Calculated properties

PBEsol on HSE06 geometries predicts that a defect pair of Sc incorporated on the Al sublattice and Zr incorporated on the Al sublattice (Sc_Al–Zr_Al) in aluminum nitride (AlN) (charge 0, spin 1/2, about C1 symmetry, nucleus: Al with 4 N at 1.88 to 1.89 Å, 5.31 Å from the atom with the most spin) has a quadrupole coupling eQVzz/h of ²⁷Al of 1.55 MHz and a net spin on the atom (in its Voronoi cell) of 0.005 electrons.
r2SCAN on HSE06 geometries predicts that a defect pair of Zn incorporated on the Al sublattice and Zr incorporated on the Al sublattice (Zn_Al–Zr_Al) in α-aluminum oxide (R-3c) (charge -1, spin 1/2, about C1 symmetry, nucleus: Al with 6 O at 1.85 to 2.01 Å, 3.52 Å from the atom with the most spin) has a quadrupole coupling eQVzz/h of ²⁷Al of -5.55 MHz and a net spin on the atom (in its Voronoi cell) of 0.005 electrons.